Computed values

Sr2Mg4CuAu in Amm2, no. 38, 1/1 SL | DFT (r2SCAN) | mean distance from Cu to its 9 nearest neighbours 2.951 Å